compound	space group	case	theory	remark	A$_{iso}$(⁴³Ca) [MHz]	anisotropic ⁴³Ca hyperfine constant b (A∥ = a + 2b) [MHz]
corundum (alumina)	-	defect pair of a Ga dopant on an Al site and a Ca dopant on an Al site (Ga$_{Al}$–Ca$_{Al}$), charge 0, spin 1/2, about C1 symmetry, nucleus: Ca with 6 O at 2.08 to 2.32 Å, part of the defect, 4.13 Å from the atom with the most spin	PBEsol on HSE06 geometries	the isotropic part lacks core polarization	-3.54	-3.77
wurtzite gallium nitride	P6$_3$mc	defect pair of a Fe dopant on a Ga site and a Ca dopant on a Ga site (Fe$_{Ga}$–Ca$_{Ga}$), charge +1, spin 5/2, about Cs symmetry, nucleus: Ca with 4 N at 2.20 to 2.31 Å, part of the defect, 3.2 Å from the atom with the most spin	r²SCAN on HSE06 geometries	the ground state is unsure; the isotropic part lacks core polarization	-1.49	-1.09